Simulation summary

monolayer h-BN, etch step F2(g) → F (near the surface, with no covalent bond to it) + F (on 1 B) (F2 breaking its F-F bond), simulation cell of 1.35 nm² by rev-vdW-DF2//r2SCAN+rVV10 (remark: not checked against measurements; a spin crossing wasn't calculated; a structure isn't fully relaxed) → reverse barrier 0.20 eV
amorphous In-Ga-Zn-O (In:Ga:Zn = 1:3:2), Ga atom (neighbours O at 1.77, 1.80 and 1.81 Å; nearest metal Ga at 2.83 Å; 2.32 Å from the defect) at an O vacancy (charge +2; the missing O was bonded to 2 Ga and 1 Zn; nearest metals Ga at 2.3 Å, Zn at 2.7 Å, Ga at 3.2 Å, Ga at 3.4 Å and Zn at 3.5 Å) by HSE06 ΔSCF on r2SCAN geometries (remark: not checked against measurements; a learned potential made the glass; without the cell's charged background, about 0.2 eV higher per unit of positive charge) → core-level Ga 2p binding-energy shift (relative to its element's mean in the defect-free film) 0.89 eV
Si(001)-2×1 with Cl termination, reaction GeCl2(g) + Cl* → GeCl3* (insertion in a surface bond) at a surface Si atom, in-plane supercell area of 2.36 nm² by r2SCAN+rVV10 → zero-point correction to the activation barrier (from the adsorbed state) 0.00 eV, zero-point correction to the transition-state energy (relative to the separated reactants) 0.01 eV, zero-point correction to the adsorption energy before reaction 0.01 eV, zero-point correction to the reaction energy (from the separated reactants to the product) 0.04 eV
amorphous In-Ga-Zn-O (In:Ga:Zn = 4:2:3), O atom (bonded to 2 In and 2 Zn at 1.95 to 2.19 Å), defect-free, melt-quenched sample 1 by r2SCAN (remark: such values missed their lab check; a learned potential made the glass) → quadrupole coupling C_Q of ¹⁷O -2.25 MHz, field-gradient asymmetry η 0.28
aqueous-phase reaction of the [B(OH)$_3$-F]⁻ anion with water to break the B-F bond, 3 further explicit waters, in pure water, dissociative path by ωB97M-V/SMD//B3LYP-D4 (remark: this method missed its lab check) → Gibbs energy barrier at 25 °C (largest rise from the reactants or any minimum reached first) 41.3 kJ/mol, log10 of the Eyring rate per bond in s⁻¹ (25 °C, in pure water) 5.6
copper (space group Fm-3m, cubic), freestanding 0.76 nm (110) film, 6-atomic-layer slab, ordered F adsorption on the top side at a coverage of 5.5 × 10¹⁴ atoms/cm² by r2SCAN → density of states at the Fermi level (per atom of the conductor) 0.346 states/(eV atom)
hafnium mononitride (space group Fm-3m, cubic), Co$_\text{i}$ diffusion by optB86b-vdW on r2SCAN geometries (remark: not checked against measurements) → migration barrier (in all three dimensions) 0.22 eV, solution energy at the highest saddle (against bulk Co) 6.66 eV, energy of the true interstitial above the lowest form, where it takes a host atom's site 0.07 eV, migration barrier as a true interstitial, never resting on a host atom's site 0.16 eV
triply charged cation [Cr(NH$_3$)(H$_2$O)$_5$]³⁺ in water, quartet state, octahedral geometry by ωB97M-V/SMD//B3LYP-D4 with no outer waters → intrinsic atomic orbital charge on Cr 1.61 e, intrinsic atomic orbital charge on the ammonia ligand 0.30 e, mean intrinsic atomic orbital charge per water ligand 0.22 e, intrinsic atomic orbital charge on the most positive H 0.457 e, spin population on Cr 2.98
aqueous reaction HOOCCOOH + In(OH)2(OGa(OH)2(H2O))(H2O) → Ga(OH)2(OC(O)(C(O)(OH)))(H2O) + In(OH)3(H2O), solutes in molecular (undissociated) form, 1 M in pure water, implicit solvation only by ωB97M-V/SMD//B3LYP-D4 (remark: checked against only a few measurements) → Gibbs energy of reaction at 25 °C 9.4 kJ/mol, electronic energy of reaction 26.6 kJ/mol
gaseous SnCl3(acac)⁺, doublet, cation of: (acetylacetonato)trichlorotin by ωB97X-D3(BJ) → Hirshfeld charge on the Sn atom 0.64 e, least positive Hirshfeld charge on one Cl atom -0.12 e, most positive Hirshfeld charge on one Cl atom -0.09 e, Hirshfeld charge on the acetylacetonato ligand 0.66 e, Hirshfeld spin population on the Sn atom 0.01, Hirshfeld spin population on each Cl atom 0.00
gaseous Ni(MeCp)(allyl), name: (allyl)(methylcyclopentadienyl)nickel by ωB97X-D3(BJ) → zero-point energy 5.004 eV
clean Cu(111) vs. SiOCH modelled as methylated a-SiO$_2$ with 2.8 Si-CH$_3$/nm² and 1.4 OH/nm², initial uptake of SiH3(NSi2H6) with no inhibitor, at 10 Pa precursor by transition-state theory on r2SCAN+rVV10 (no better than guessing on published processes) (remark: this method missed its lab check on sticking probabilities; first steps on ideal surfaces, not a film's selectivity; one patch of a glass that a learned potential made; the slab may have a lower form; this approach missed its lab check on selectivity; uptake on Cu(111) may be too high) → log10 of the uptake rate on Cu(111) over that on SiOCH (150 °C) 11.2, log10 of the uptake rate on Cu(111) over that on SiOCH (250 °C) 10.2, log10 of the uptake rate on Cu(111) over that on SiOCH (350 °C) 9.4
Si in place of one Ni atom 4.0 Å below the ferromagnetic Ni(111) surface by RPBE on rescaled rev-vdW-DF2 geometries (remark: the same calculation in rev-vdW-DF2 missed its lab check on pure metals) → substitution energy (Si taken from solid Si, Ni returned to ferromagnetic solid Ni) -1.46 eV
TaCl$_5$ on dried a-SiO$_2$, free OH density 1.4 × 10¹⁴ cm⁻², with strained, exposed Si, coverage 0.69 per nm², reacted: its Ta on 1 O, 1 of its Cl on 1 Si, inserted into a surface bond, and in the surface 1 Si-O bond opened by HSE06-D3//r2SCAN+rVV10 (remark: the same calculation in r2SCAN+rVV10 missed its lab check; one small patch, and a learned potential made the glass; the surface is metastable, as it has a lower form; other products may be lower) → reactive adsorption energy from the gas (negative if exothermic) -2.27 eV
4H-silicon carbide, Y replacing Si (Y$_\text{Si}$), 4H polytype, quasicubic silicon site, -1 charge state, defect density 1 × 10²⁰ cm⁻³, without phonon-electron scattering, orientational average by HSE06 (partly with r2SCAN force constants) + T-matrix and Boltzmann transport (remark: the same calculation in r2SCAN missed its lab check on dopants that give free carriers; the defect's scattering is probably a little low; from a small supercell, whose images affect the defect strongly) → reduction of the lattice thermal conductivity at 300 K 65 %, added thermal resistivity at 300 K 4.0 m K/kW
reaction Ru(C6H6)(chd)* → Ru(cyclo[CH2CHCHCHCHCH])(C6H6)* + H* on Ru(0001) precovered with 5.0 O per nm², 1.59 nm² cell, chd: 1,3-cyclohexadiene by harmonic transition-state theory on RPBE//rev-vdW-DF2 (remark: may be too fast, as any rise to the separated fragments isn't counted; the reactant is unbound in this method, so this means little) → log10 of the forward rate constant in s⁻¹ (200 °C) 2.4, log10 of the forward rate constant in s⁻¹ (300 °C) 4.2, log10 of the forward rate constant in s⁻¹ (400 °C) 5.5
the gas-phase reaction SiH3Cl → SiH2Cl + H by r2SCAN+rVV10//PBE0-D3(BJ) (remark: not checked against measurements) → reaction enthalpy at 298 K 364.2 kJ/mol
a-In-Ga-O (cation ratio In:Ga = 3:1), Ga atom (neighbours O at 1.79, 1.86 and 1.87 Å; H at 1.61 Å; nearest metal In at 2.99 Å; 1.61 Å from the defect) at an O vacancy holding two H (charge +2; as one H on metal and a hydroxyl; the missing O was bonded to 1 In and 2 Ga; nearest metals In at 1.8 Å, Ga at 1.8 Å, Ga at 2.7 Å, Ga at 2.9 Å and Ga at 3.5 Å) by HSE06 ΔSCF on r2SCAN geometries (remark: not checked against measurements; a learned potential made the glass; without the cell's charged background, about 0.2 eV higher per unit of positive charge) → core-level Ga 2p binding-energy shift (relative to its element's mean in the defect-free film) 0.01 eV
180-degree domain wall lying in (010) in ferroelectric Pca21 Hf$_{0.5}$Zr$_{0.5}$O$_2$, with the tetragonal pattern reversed and the polar layers shifted by half a cell, cations ordered in planes that alternate along c by HSE06 on r2SCAN+rVV10 geometries (remark: not checked against measurements) → wall energy 362.3 mJ/m², barrier for the whole wall to move one step (with oxygen staying in its cation tetrahedron) 292.1 mJ/m²
electron-impact ion-pair formation from gas-phase AsHF giving AsF⁺ and H⁻ by r2SCAN-D4//ωB97X-D3(BJ) (remark: not checked against measurements) → thermochemical threshold energy at 0 K 11.57 eV
wurtzite Al$_{0.67}$Sc$_{0.33}$N with 8.33% Be on the cation sublattice and 8.33% O on the anion sublattice, no applied stress, one SQS realization with cell contents Al$_{28}$Sc$_{16}$Be$_4$N$_{44}$O$_4$, uniformly poled (one domain) by HSE06 (remark: not checked against measurements) → elastic constant C11 283 GPa, elastic constant C12 134 GPa, elastic constant C13 116 GPa, elastic constant C33 195 GPa, elastic constant C44 98 GPa
gaseous [GaEtCl2]2 by PBE0-D3(BJ) → dipole moment 0.03 D, HOMO energy -8.25 eV, calculated HOMO-LUMO gap 7.35 eV, zero-point energy 358.7 kJ/mol, standard entropy at 298 K 555 J/(mol K), harmonic wavenumber of the strongest infrared band 403 cm-1
Gd-substituted wurtzite Ga$_{0.75}$Sc$_{0.25}$N (12.5% cation-site substitution), zero stress, one Ga$_{30}$Sc$_{12}$Gd$_6$N$_{48}$ special quasirandom structure (SQS) by PBEsol (remark: not checked against measurements) → lattice constant a 3.365 Å, lattice constant c 5.204 Å
Al3Sc, B step (close-packed, with a triangular microfacet) on the (111) surface, L12 structure, unreconstructed, one layer high, from the vicinal (221) surface with terraces 8.3 Å wide, second lowest-energy edge termination in PBEsol at midway chemical potentials, whose least coordinated atom is Al with 7 neighbours, with 0.33 fewer Sc atoms per period than the crystal and its terraces would have by r2SCAN+rVV10 on rescaled PBEsol geometries (remark: this method missed its lab check) → step formation energy per period (chemical potentials midway between the pure elements' limits) 646 meV, step formation energy per length (chemical potentials midway between the pure elements' limits) 112.0 meV/Å, step formation energy per period (Al-rich, at pure Al's chemical potential) 321 meV, step formation energy per period (Sc-rich, at pure Sc's chemical potential) 972 meV